Calculated properties

HSE06 run on an adatom of F on free-standing monolayer GeSe (puckered) (remark: such sites, shapes and spins missed their lab check) finished: height of the F atom above the sheet's outer atomic plane (charge 0) = 1.78 Å, Bader charge of the F atom (charge 0) = -0.74 e, net spin moment (charge -1) = 0.0 μB, distance from the F atom to its nearest neighbour, Ge (charge -1) = 1.79 Å, height of the F atom above the sheet's outer atomic plane (charge -1) = 2.29 Å, Bader charge of the F atom (charge -1) = -0.77 e